First-principles data

Sc2IrSi2 (space group P4/mbm, No. 127), 193Ir Mössbauer spectrum; DFT (r2SCAN); Mössbauer quadrupole splitting of iridium: 0.90 mm/s; electric field gradient V_zz at Ir: 5.86 ×10²¹ V/m²; EFG asymmetry parameter η at the Ir site: 0.00